Compound  Symmetry  Case  Functional  Remark  Surface energy [J/m2]
Cs2Ge3Te5  C2/m  (010) surface, 8.7 Å film  SCAN+rVV10  doubtful: it includes the strain energy of another functional's geometry  0.29
BaGa2Ge2  I4/mmm  (100) surface, 8.9 Å film  DFT-PBEsol  -  0.60
Cu$_{2}$HfSSe$_{2}$(001)  C2/m  film 6.6 angstroms in thickness  r²SCAN+D3(BJ)  doubtful: it includes the strain energy of another functional's geometry  0.58
PtFeO$_{2}$(11$\bar{2}$0)  R$\bar{3}$m  film 8.3 angstroms in thickness  TM  doubtful: it includes the strain energy of another functional's geometry  1.34